AuCu3Sn4 [P2/m], +0.5% biaxial strain in the (001) plane / PBEsol (remark: doubtful) / E$_{strained}$ − E$_{unstrained}$ 0.257 meV per atom
Ti1 W1 [P2$_{1}$/m, no. 11], (001)-plane biaxial strain: +1% / PBEsol / volume per atom 15.9 Å3/atom
Ge1 N4 Si2 [P1, no. 1], +1% [010] uniaxial strain, lateral dimensions fixed / r²SCAN (remark: without LO-TO splitting) / highest-frequency Γ mode without LO–TO splitting 1015 cm-1
Hf1 O4 Ti1 [Pnc2, no. 30] / PET-OMat-S (machine-learned potential) / volume per atom 11.5 Å3/atom